{"formula": "Ba3ZnO4", "sg": "R-3c", "xc": "DD-PBE0", "calculated minimum direct energy gap [eV]": 4.028}
{"formula": "Hf4NbGa3", "sg": "I4/mmm", "xc": "SG4", "E_f [eV per atom]": -0.4}
{"formula": "Cd2Zn2STe3", "sg": "R3m", "xc": "HSE06", "volume per atom [Å^3/atom]": 30}
{"formula": "LiUFe4Sb4", "sg": "Cmmm", "xc": "optB88-vdW", "DOS near EF (about ±0.2 eV) [states/eV per atom]": 0.866, "spin polarization near the Fermi level [%]": 36.61, "largest on-site spin moment [Bohr magnetons]": 2.386}